First-principles data

compound	symmetry	case	method	remark	result
K2HgSe	Fm-3m	-	DFT-HSE06	-	mean atomic volume 32.4 Å^3/atom
TiHfW2N4	Pmm2	-	DFT-r2SCAN	-	formation energy -1.02 eV per atom
MgCdZnO3	P3m1	at 15 GPa	DFT-PBEsol	without LO-TO splitting	highest Γ-point phonon frequency 695 cm^-1
Fr3CsPt2H4	Amm2	+1.5% biaxial strain in the (100) plane	DFT-PBEsol	-	calculated smallest valence-to-conduction band gap at the same k-point 1.282 eV
Li2TeO3	P321	-	DFT-PBEsol	without LO-TO splitting	highest Γ-point phonon frequency 729 cm^-1
InAl2BP4	R3m	at 8 GPa	DFT-HSE06	-	calculated bandgap 0.74 eV
Cs4CuAg3Po4	I-42m	-	SCAN+rVV10	doubtful: it includes the strain energy of another functional's geometry	formation energy -0.48 eV per atom
Cd2CuInS4	I-42m	-	DFT-PBEsol	without LO-TO splitting	highest Γ-point phonon frequency 304 cm^-1